## lutetium-doped β-Ga2O3 (C2/m) at a doping level of 6.3×10²⁰ cm⁻³ (1.67% of the gallium sites), ordered neutral dopants, site coordinated by 6 O, undoped-host r2SCAN lattice, site symmetry Cs
r²SCAN results
remark: not checked against measurements
average bond length around Lu: 2.159 Å
shortest Lu nearest-neighbor distance: 2.090 Å
max. Lu NN distance: 2.232 Å
shift of Lu away from its nominal lattice site: 0.09 Å
mean NN distance dNN of the replaced atom (undoped host): 1.998 Å